- monoclinic ZrO2 (P21/c), Ti on Zr's site next to interstitial O, charge 0, atom: Zr with 8 O at 2.08 to 2.29 Å, 2.2 Å from the defect: PBEsol ΔSCF on r²SCAN geometries (remark: such values missed their lab check, which had only other elements) core-level Zr 3d binding-energy shift (relative to the perfect crystal) 0.10 eV
- orthorhombic Hf0.5Zr0.5O2 capacitor with W(001) electrodes and 6.0 excess oxygen atoms per nm², Zr atom (bonded to 7 O at 2.05 to 2.49 Å; 2.3 Å from the defect's centre; 3.0 Å into the orthorhombic Hf0.5Zr0.5O2 from the electrode's outer plane that the polarization points towards) at an O vacancy (2.1 Å into the orthorhombic Hf0.5Zr0.5O2 from the electrode's outer plane that the polarization points towards) in a stack: r²SCAN ΔSCF (remark: atoms' shifts narrowly missed their lab check; one small model of the interface; the stack has a lower, rebuilt form; without the defect, a final state screened by an electron from the metal, up to 1 eV under the poorly screened one; a final state screened by an electron from the metal, up to 1 eV under the poorly screened one) core-level Zr 3d binding-energy shift (relative to the same atom without the defect) 0.27 eV
- amorphous ZrO2 on amorphous Al2O3, Zr atom (bonded to 7 O at 2.08 to 2.23 Å; 2.2 Å from the defect's centre; 4.0 Å into the amorphous ZrO2 from the interface) at an O vacancy (charge +2; 4.1 Å into the amorphous ZrO2 from the interface) in a stack: PBEsol ΔSCF on HSE06 geometries (remark: atoms' shifts narrowly missed their lab check; one small model of the interface; includes a wider rearrangement of the stack) core-level Zr 3d binding-energy shift (relative to the mean line inside the amorphous ZrO2 without the defect) 0.44 eV, initial-state part of the Zr 3d shift (relative to the mean line inside the amorphous ZrO2 without the defect) 0.49 eV, final-state (screening) part of the Zr 3d shift (relative to the mean line inside the amorphous ZrO2 without the defect) -0.05 eV
- zirconium(IV) silicate (ZrSiO4) (I4_1/amd), N-vacancy pair (N_O–v_O), charge -1, atom: Zr with 1 N at 2.12 Å and 6 O at 2.16 to 2.31 Å, 2.1 Å from the defect: r²SCAN ΔSCF (remark: such values missed their lab check, which had only other elements) core-level Zr 3d binding-energy shift (relative to the perfect crystal) -1.15 eV, initial-state part of the Zr 3d shift (relative to the perfect crystal) -0.74 eV, final-state (screening) part of the Zr 3d shift (relative to the perfect crystal) -0.41 eV
- hexagonal lanthanum(III) oxide, N-Zr pair (N_O–Zr_La), charge -2, on the O site with 6 La at 2.73 Å, atom: Zr with 1 N at 2.09 Å and 4 O at 2.09 to 2.41 Å, part of the defect: HSE06 ΔSCF on r²SCAN geometries (remark: such values missed their lab check, which had only other elements) core-level Zr 3d binding-energy shift (relative to Zr on La's site at charge +1) -2.82 eV
- stack of ZrO2 (monoclinic, (010) orientation) between TiN(001) electrodes with its oxygen content raised by 5.5 atoms/nm², Zr atom (bonded to 6 O at 2.04 to 2.26 Å and 1 F at 2.21 Å; bonded to the added F; 3.4 Å into the monoclinic ZrO2(010) from the electrode's outer plane) at interstitial F (2.1 Å into the monoclinic ZrO2(010) from the electrode's outer plane) in a stack: r²SCAN ΔSCF (remark: atoms' shifts narrowly missed their lab check; one small model of the interface; includes a wider rearrangement of the stack; without the defect, a final state screened by an electron from the metal, up to 1 eV under the poorly screened one; a final state screened by an electron from the metal, up to 1 eV under the poorly screened one) core-level Zr 3d binding-energy shift (relative to the same atom without the defect) 0.28 eV
- o-Hf0.5Zr0.5O2(100) on a-SiO2, Zr atom (bonded to 6 O at 1.97 to 2.23 Å; 2.4 Å from the defect's centre; 3.8 Å into the orthorhombic Hf0.5Zr0.5O2 from the interface) at an O vacancy (charge +2; 5.9 Å into the orthorhombic Hf0.5Zr0.5O2 from the interface) in a stack: r²SCAN ΔSCF on HSE06 geometries (remark: atoms' shifts narrowly missed their lab check; one small model of the interface; the alloy is an ordered stand-in) core-level Zr 3d binding-energy shift (relative to the mean line inside the orthorhombic Hf0.5Zr0.5O2 without the defect) 0.27 eV
- α-Al2O3 (R-3c), Si on Al's site next to Zr on Al's site, charge -2, atom: Zr with 6 O at 1.99 to 2.25 Å, part of the defect: PBEsol ΔSCF on r²SCAN geometries (remark: such values missed their lab check, which had only other elements; less sure, as charge may have moved towards the hole) core-level Zr 3d binding-energy shift (relative to Zr on Al's site at charge +1) -3.17 eV
- hafnium zirconate (HfZrO4) (Pc), La-vacancy pair (La_Hf–v_O), polar orthorhombic phase, Hf and Zr in alternate (001) planes, charge +1, on the O site with 2 Hf at 2.04 to 2.13 Å and 1 Zr at 2.17 Å, atom: Zr with 6 O at 2.02 to 2.17 Å, 2.4 Å from the defect: PBEsol ΔSCF on r²SCAN geometries (remark: such values missed their lab check, which had only other elements) core-level Zr 3d binding-energy shift (relative to the perfect crystal) 0.13 eV
- wurtzite AlN (P63mc), Zr on Al's site next to a vacancy of Al, charge -2, atom: Zr with 5 N at 1.93 to 2.48 Å, part of the defect: HSE06 ΔSCF on r²SCAN geometries (remark: such values missed their lab check, which had only other elements) core-level Zr 3d binding-energy shift (relative to Zr on Al's site at charge +1) -1.82 eV
- m-hafnium dioxide, Al-Zr pair (Al_Hf–Zr_Hf), charge -1, atom: Zr with 7 O at 2.04 to 2.33 Å, part of the defect: r²SCAN ΔSCF (remark: such values missed their lab check, which had only other elements) core-level Zr 3d binding-energy shift (relative to Zr on Hf's site at charge 0) -0.07 eV, initial-state part of the Zr 3d shift (relative to Zr on Hf's site at charge 0) -0.05 eV, final-state (screening) part of the Zr 3d shift (relative to Zr on Hf's site at charge 0) -0.02 eV